Computed values

| Formula | System | Method | Remark | Result |
|---|---|---|---|---|
| polar o-phase (Pca21) Hf<sub>0.5</sub>Zr<sub>0.5</sub>O<sub>2</sub> (011) film with 8 layers of metal ions and vacuum on both sides | [001] polar axis, Hf and Zr on alternating atomic planes, NH<sub>3</sub> adsorbed on both surfaces at 3 per 37 Å² each | one-shot HSE06 on r²SCAN+rVV10 orbitals and geometries | not checked against measurements; includes the effect of the field from its faces' net charge | slab energy in excess of the bulk crystal and free NH<sub>3</sub> at 0 K, divided by the total area of both surfaces 0.561 J/m²; energy measured from the monoclinic (P21/c) bulk and a reservoir of free NH<sub>3</sub> at 0 K 230.2 meV per cation |
| vacuum-separated HfO<sub>2</sub> (100) slab containing 8 cation planes and constructed from the tetragonal structure (space group P42/nmc) | bare slab, Miller indices for a 3.6 × 3.6 × 5.2 Å cell | one-shot HSE06 on r²SCAN+rVV10 orbitals and geometries | not checked against measurements; the film left that phase as it relaxed, and what it became depends on the search | slab energy in excess of the bulk crystal divided by the total area of both surfaces 1.176 J/m²; excess energy over the monoclinic bulk crystal (space group P21/c) 492.9 meV per cation |
| a free-standing (001) film of 2 cation layers cut from polar orthorhombic (Pca21) ZrO2 | polar axis c, with 1 × (F⁻ added on the positive face and O replaced by F on the negative face) per 27 Å² cell, faces named by its polarization as cut | HSE06 on r²SCAN+rVV10 geometries | not checked against measurements; the film left that phase as it relaxed, and what it became depends on the search | area-normalized excess energy ΔE/2A (average of both faces, relative to the crystal and free HF and H<sub>2</sub>O at 0 K) 0.699 J/m²; energy with respect to the bulk monoclinic (P21/c) phase and isolated HF and H<sub>2</sub>O molecules at 0 K 644.8 meV per cation; E<sub>vac</sub> at the face with positive polarisation charge referenced to E<sub>vac</sub> at the face with negative polarisation charge 0.93 eV |